First-principles data

Crystal & Symmetry & System & Functional & Remark & Result & measured \\
\hline
RbSnBi & P6_3mc & - & SevenNet-0 (machine-learned potential) & - & ΔE_f -0.31 eV/atom & - \\
CaPt3Si2 & P6/mmm & - & DFT-r2SCAN & - & D_calc 11.11 g/cm^3; average nearest-neighbor distance 2.606 angstrom; lattice parameter a 5.579 angstrom; c 3.779 angstrom; avg. NN distance at the Pt site (8 neighbors) 2.636 angstrom & - \\
AmBi & R-3m & - & SCAN+rVV10 & - & net spin moment 0.00 μB per atom & - \\
YPt2B2C & I4/mmm & -2% uniaxial strain along [001] & DFT-r2SCAN & - & calculated band gap 0.00 eV & unstrained YPt2B2C (LuNi2B2C type, I4/mmm): band gap = 0 eV (a metal, no gap) \\
Cr3FeS4 & I-42m & - & DFT-r2SCAN & doubtful: the cell isn't fully relaxed & mean density of states in a window of roughly ±0.2 eV centred on E_F 1.217 states/eV per atom; spin polarization P close to the Fermi level -2.87 %; maximum site-projected spin moment 3.780 μ_B & - \\
TaNiCo4 & F-43m & - & MACE-MPA-0 (machine-learned potential) & - & mean atomic volume 12.1 Å³ per atom & - \\
Fe6Al2O & Fm-3m & spins parallel & DFT-HSE06 & - & calculated band gap 0.00 eV & - \\
RuIn3 & P4_2/mnm & -0.8% [100] uniaxial strain & MACE-MPA-0 (machine-learned potential) & - & mean atomic volume 22.7 Å³ per atom & - \\
Zr2Ir3CuSi4 & P-4m2 & (001) biaxial strain, ε = +2% & r2SCAN+SOC & - & mean density of states in a window of roughly ±0.2 eV centred on E_F 0.411 states/eV per atom & - \\
MgZn5O6 & C222 & - & WC & - & calculated minimum vertical band gap 0.984 eV & - \\
TaMn2Ga & P4/mmm & (001) biaxial strain, ε = +2.4% & PBEsol+DMFT & - & largest lasting magnetic moment of any d shell in the paramagnetic regime 0.992 μ_B; largest instantaneous d-electron local moment 2.113 μ_B; quasiparticle mass renormalization 2.275 & - \\
NiAg & Pmma & spins alternating (100) planes & TM & - & mean density of states in a window of roughly ±0.4 eV centred on E_F 1.627 states/eV per atom; maximum site-projected spin moment 0.000 μ_B & - \\
NaCuIn2Se4 & C2 & - & SevenNet-0+D3(BJ) (machine-learned potential) & - & mean atomic volume 27.1 Å³ per atom & - \\
AgCu4In3 & P3m1 & - & MACE-MPA-0 (machine-learned potential) & - & elastic stiffness c11 71.09 GPa; elastic stiffness c12 62.40 GPa; elastic stiffness c13 62.92 GPa; elastic stiffness c33 102.6 GPa; elastic stiffness c44 -33.42 GPa & - \\
ZnIn4P4Se & R3m & - & DFT-HSE06 & - & calculated band gap 1.41 eV & - \\
BeZrIrAl & P-43m & - & PET-OMat-S (machine-learned potential) & - & ΔE_f -0.52 eV/atom & - \\